DFT results

Zr (space group P63/mmc), cleavage on the (10-10) plane, cut between atomic planes 1.87 Å apart by r2SCAN+rVV10 on r2SCAN geometries (remark: not checked against measurements; r2SCAN probably overstates the clean faces' magnetism) -> relaxed work of separation W_sep in the 1×1 surface cell (both surfaces combined) 3.94 J m-2, rigid W_sep (both faces together, unrelaxed) 3.99 J m-2, peak cohesive stress in unrelaxed cleavage, approximated by the stress at r2SCAN's peak-stress opening 18.5 GPa
zinc-blende BN, H_N, neutral, H relaxed off-center, defect concentration 1 × 10²⁰ cm⁻³ by PBEsol (partly with r2SCAN force constants) + T-matrix and Boltzmann transport (remark: the same calculation in r2SCAN missed its lab check; from a small supercell, whose images affect the defect strongly; rough, as a distortion around the defect is nearly unstable) -> mean phonon relaxation rate due to defect scattering at 3 THz 1.4 ns⁻¹, mean phonon relaxation rate due to defect scattering at 4 THz 5.1 ns⁻¹, mean phonon relaxation rate due to defect scattering at 6 THz 45 ns⁻¹, mean phonon relaxation rate due to defect scattering at 8 THz 250 ns⁻¹, mean phonon relaxation rate due to defect scattering at 12 THz 280 ns⁻¹, mean phonon relaxation rate due to defect scattering at 16 THz 160 ns⁻¹
Ti(0001) (clean surface), C atom (in C5H14NSi; bonded to 3 H and Si; one of 3 alike) of reacted SiMe3(NMe2) (split into C5H14NSi (on Ti) and H (on Ti)), θ = 0.84 nm⁻² by r2SCAN ΔSCF on r2SCAN+rVV10 geometries (remark: not checked against measurements; other products may be lower) -> C 1s BE shift (initial-state only, adsorbate-free surface WF added, vs. C bound to 3 H and Si in TMSDMA gas) 1.54 eV
NbC (space group Fm-3m, No. 225), vacancy-assisted Mg migration, Nb-substitutional, in a pair with V_Nb, rich limits at Δμi = 0 or zero vacancy formation energy, whichever is reached first, without other compounds by optB86b-vdW on r2SCAN geometries (remark: the same calculation in r2SCAN missed its lab check; diffusion in real samples may be far faster) -> Q with thermal equilibrium vacancies (Nb-rich limit) 8.68 eV, Q with thermal equilibrium vacancies (C-rich limit) 8.55 eV
a-Ga-Zn-O (cation ratio Ga:Zn = 2:1), O atom (bonded to 3 Ga and 1 Zn; 3.23 Å from the defect) at an O vacancy (charge 0; the missing O was bonded to 2 Ga and 1 Zn; nearest metals Ga at 1.5 Å, Ga at 1.5 Å, Zn at 2.3 Å, Ga at 2.9 Å and Ga at 3.3 Å) by r²SCAN (remark: such values missed their lab check; a learned potential made the glass) -> ¹⁷O quadrupole coupling constant (C_Q) 3.52 MHz, η (EFG) 0.31
hexagonal GeO2, (F_O–F_O) defect complex, lowest-energy structure taken separately for each charge by HSE06 (remark: the pair may not be bound; its two charges lie on unlike sites or axes; not checked against measurements) -> (+2/0) thermodynamic transition level above the valence band edge 3.14 eV
Ge vacancy near the GeO2/Ge(001) interface, at a depth of 7.9 Å in the Ge from interface 1, site bound to 4 Ge, Fermi energy at the Ge valence band edge, Ge as reference state by HSE06 (remark: one site in one model; a nearby site is lower; a lower state of another sort isn't counted; not checked against measurements) -> defect formation energy E_f for q = -4 4.94 eV
NbN (space group Fm-3m, No. 225), stretched along [221], otherwise unconstrained by r²SCAN (remark: in r2SCAN the structure is unstable, or nearly so, even before it's strained) -> volume strain εV in tension at ε = 8.8% 1.6 %, volume strain εV in tension at ε = 10% 1.3 %